DFT results

Compound & Space group & Case & Functional & Remark & Result \\
\hline
Ti2TaAl3 & No. 65 & neutral vacant Al site (next to 4 Al, 4 Ta and 4 Ti), 36 atoms/cell & r2SCAN & - & DOS near EF (about ±0.4 eV) 0.652 states/eV per atom \\
ordered Hf0.5Ti0.5C & No. 160 & N at the C position (site 8 of 8), 4.17% N doping & r2SCAN & - & lattice constant a 3.181 Å; unit cell dimension c 61.93 Å; ⟨d⟩ from the doped site to its 6 NNs 2.292 Å; volume change per atom -0.262 % \\
Zr6Ga2Al & No. 189 & (10-10) face, film 6.5 angstroms in thickness & PET-OMAD-S (machine-learned potential) & - & E_surf 1.8 J m-2 \\
YMnFeGe2 & No. 119 & - & PBEsol & - & DOS near EF (about ±0.2 eV) 0.499 states/eV per atom; spin polarization around the Fermi energy -18.35 %; largest local magnetic moment (spin contribution) 2.297 μ_B \\
MnAlSi & No. 107 & - & rVV10 & without LO-TO splitting & ω_max(Γ) 483 cm⁻¹ \\
Hf2NbS3Te3 & No. 156 & Ta at the Nb position, site fraction 1/4 & r2SCAN+SOC & doubtful: it includes the strain energy of another functional's geometry & ΔE_sub 0.1 eV \\
beta-As2Te3 & R-3m & S substituting for As, 1 in 14 & HSE06+D3(BJ) & doubtful: it includes the strain energy of another functional's geometry & ΔE_sub 0.8 eV \\
BaZn3P3 & Pm-3n & neutral P-on-Zn antisite, 28-atom cell & PBEsol & - & DOS near EF (about ±0.4 eV) 0.148 states/eV per atom \\
Ca2Rh4InSb3 & No. 115 & neutral vacant Sb site (4-fold site), 30 atoms/cell & PBEsol & - & DOS near EF (about ±0.4 eV) 0.583 states/eV per atom \\
Mg2SiO4 & No. 70 & (001) face, film 13.5 angstroms in thickness & SCAN+rVV10 & doubtful: it includes the strain energy of another functional's geometry & E_surf 1.4 J m-2 \\
HgGa4P4Se & R3m & (11-20) surface, 5.8 Å film & HSE06 & - & E_surf 0.7 J m-2 \\
LaYRhCu & - & (110)-cut slab, ca. 10 Å thick, outermost lanthanum exchanged for praseodymium & PBEsol & - & magnetic moment 0.3 μB per atom \\
Sr2PbO4-type Cd2SnO4 & - & P at the O position (5-fold site), site fraction 1/16 & optPBE-vdW & doubtful & M_tot per cell 0.499 μ_B; largest local magnetic moment (spin contribution) 0.110 μ_B \\
SrLaNiO4 & No. 107 & (100) face, film 9.5 angstroms in thickness & HSE06 & - & calculated band-gap energy 0.0 eV \\
AsTe2 & No. 164 & (10-10) face, film 14.3 angstroms in thickness & HSE06 & doubtful: it includes the strain energy of another functional's geometry & E_surf 0.1 J m-2 \\
Zr2Ag3PdSn2 & No. 224 & - & PBEsol & - & DOS near EF (about ±0.4 eV) 0.507 states/eV per atom; maximum phonon frequency at Γ (simulation cell) 198.5 cm⁻¹ \\